Computed values

crystal  symmetry  theory  remark  magnetization M [μ_B/atom]
orthorhombic mercury selenide  #51  r2SCAN+rVV10  -  0.00
rhombohedral MnFe₃Si₄  #146  r2SCAN  -  0.65
double perovskite La₂CoTiO₆  -  r2SCAN+U  -  0.00
cubic YMgCu₄  #216  r2SCAN  -  0.00
orthorhombic Nb₄IrB₄  #71  r2SCAN  the magnetic order is undecided  0.03
monoclinic Zn₄TiGe₂SiN₈  #4  r2SCAN  -  0.00
BaSn3O4  P-62c  r2SCAN  -  0.00
trigonal Sc₆Ta₃C₆S₂Cl  #164  r2SCAN  -  0.00
tetragonal Zr₆Pd₂Ag  #139  r2SCAN  -  0.00
Li2YBiTe  P-3m1  r2SCAN+D4  -  0.00
rhombohedral ordered ZnTe₀.₅S₀.₅  #160  r2SCAN  -  0.00
SrAl4O6  P-31c  r2SCAN  -  0.00
HfICl2  Pmmn  r2SCAN+rVV10  -  0.00
rhombohedral In₂Te₂Se  #166  r2SCAN  -  0.00
orthorhombic TlIn₂F₇  #44  r2SCAN+rVV10  -  0.00
tetragonal Sc₄Ir₅Ga  #123  r2SCAN  -  0.00
trigonal Co₂CuTe  #164  r2SCAN  the magnetic order is undecided  1.01
trigonal ZrV₂O₄  #152  r2SCAN  -  0.00
CdGa24PbAs26  R3  r2SCANh  -  0.00
Mg3W4Se4S4Cl6  P1  r2SCAN+rVV10  -  0.00
monoclinic Sr₃Y₈CuF₃₂  #6  r2SCAN0  the magnetic order is undecided  0.02
CaGe38TcTe8Se32  P1  r2SCAN  the magnetic order is undecided  0.06
monoclinic AgScInO₃(OH)  #11  r2SCAN  -  0.00
tetragonal Cu₂CdGe₄S₁₀  #122  r2SCAN  -  0.00